{"compound": "Cd4Zn2S3Te3", "space_group": "Cm", "method": "HSE06", "calculated band gap Eg [eV]": 1.01}
{"compound": "Ba4AlInSn2As2", "space_group": "Pm", "method": "r²SCAN", "remark": "doubtful: the gap is so narrow that the bands may be crossed or inverted", "calculated band gap Eg [eV]": 0.13}
{"compound": "C5H14ClN3", "space_group": "P21/c", "system": "at 8 GPa", "method": "rVV10", "calculated band gap Eg [eV]": 4.10}
{"compound": "monoclinic In2O4Yb", "space_group": "C2/m", "method": "RS-DDH", "remark": "4f levels left out", "calculated band gap Eg [eV]": 2.16}
{"compound": "cubic GeO3Sn", "space_group": "Pm-3m", "method": "HSEsol", "calculated band gap Eg [eV]": 2.96}
{"compound": "monoclinic CuTe2V", "space_group": "P21/m", "method": "HSE06", "calculated band gap Eg [eV]": 0.00}
{"compound": "trigonal F6MoPb", "space_group": "P312", "system": "uniaxially strained by -3% along [0001]", "method": "sX-LDA", "calculated band gap Eg [eV]": 2.12}
{"compound": "Ag2Sn2SiGeSe8", "space_group": "C2", "method": "GGA-PBEsol", "calculated band gap Eg [eV]": 0.00}
{"compound": "monoclinic Pt2Se3TaTe3", "space_group": "Cm", "method": "HSE06+D3(BJ)", "calculated band gap Eg [eV]": 0.00}
{"compound": "coesite (silica)", "system": "-2.4% strain along [001], no Poisson relaxation", "method": "r²SCAN", "remark": "doubtful: a label or description may not fit the structure that was computed", "calculated band gap Eg [eV]": 6.64, "lab value": "unstrained SiO2 (amorphous, fused silica): band gap = 8.7 eV"}
{"compound": "tetragonal CrRu9V2", "space_group": "P4/mmm", "method": "GGA-PBEsol", "calculated band gap Eg [eV]": 0.00}
{"compound": "IrIn4", "space_group": "Im-3m", "method": "r²SCAN", "calculated band gap Eg [eV]": 0.00}
{"compound": "tetragonal Cs2I6LiLu", "space_group": "I4/mmm", "method": "DD-r2SCANH", "calculated band gap Eg [eV]": 5.36}
{"compound": "trigonal BaFeO6Sb", "space_group": "P312", "system": "in the unit cell of BaRuSbO6", "method": "GGA-PBEsol", "calculated band gap Eg [eV]": 0.57}
{"compound": "trigonal Cd3MgSSe3", "space_group": "P3m1", "method": "SCAN0", "calculated band gap Eg [eV]": 2.82}
{"compound": "B3 zinc oxide", "system": "[110]–[001] shear strain: +1.12%", "method": "HSE06", "calculated band gap Eg [eV]": 2.38, "lab value": "unstrained ZnO (zinc blende, F-43m): band gap = 3.27 eV"}
{"compound": "monoclinic gallium(III) sulfide", "space_group": "Cc", "system": "+2.4% equibiaxial strain in (001)", "method": "r²SCAN", "calculated band gap Eg [eV]": 2.30, "lab value": "unstrained Ga2S3 (α, monoclinic, Cc): optical gap = 3.44 eV"}
{"compound": "monoclinic HfMo4O16Zr", "space_group": "C2", "system": "-1% equibiaxial strain in (001)", "method": "HSE06", "calculated band gap Eg [eV]": 4.33}
{"compound": "cubic GeLa3N", "space_group": "Pm-3m", "method": "HSE06", "calculated band gap Eg [eV]": 0.00}
{"compound": "trigonal C5Si2Ti2W", "space_group": "P3m1", "method": "LDA", "calculated band gap Eg [eV]": 0.00}
{"compound": "trigonal BaCrO8V2", "space_group": "P-3m1", "method": "r²SCAN", "calculated band gap Eg [eV]": 0.00}
{"compound": "monoclinic F11O5Sb7", "space_group": "C2", "method": "evGW0@r2SCAN", "calculated band gap Eg [eV]": 5.65}
{"compound": "tetragonal GeNiPd", "space_group": "P4/nmm", "method": "HSE06", "calculated band gap Eg [eV]": 0.00}
{"compound": "monoclinic BiCdPSr2", "space_group": "P21/m", "system": "in the unit cell of Sr2ZnPBi", "method": "HSE06", "calculated band gap Eg [eV]": 0.67}
{"compound": "rhombohedral AsGa3InSb3", "space_group": "R3m", "method": "M05", "calculated band gap Eg [eV]": 1.14}
{"compound": "NiAuPd3Al", "space_group": "P-6m2", "system": "on the lattice of NiAuPd3In", "method": "LAK", "calculated band gap Eg [eV]": 0.00}
{"compound": "tetragonal BaSb2Zn", "space_group": "P4/nmm", "system": "+1.6% equibiaxial strain in (001)", "method": "HSE06", "calculated band gap Eg [eV]": 0.00}
{"compound": "Fe3N8", "space_group": "R-3m", "system": "spins up-up-down", "method": "PBEsol+SOC", "calculated band gap Eg [eV]": 0.00}
{"compound": "monoclinic In4N3P", "space_group": "Cm", "method": "HSE06", "calculated band gap Eg [eV]": 0.00}
{"compound": "orthorhombic C2CrLa", "space_group": "Amm2", "system": "under an applied pressure of 2 GPa", "method": "PBEsol+SOC", "calculated band gap Eg [eV]": 0.00}
{"compound": "monoclinic C12H4Cl4S4", "space_group": "P21/c", "method": "r2SCAN+D3(BJ)", "calculated band gap Eg [eV]": 2.33}
{"compound": "C7H7N5O2S", "space_group": "P-1", "system": "at 3 GPa", "method": "HSE06+D3(BJ)", "calculated band gap Eg [eV]": 4.63}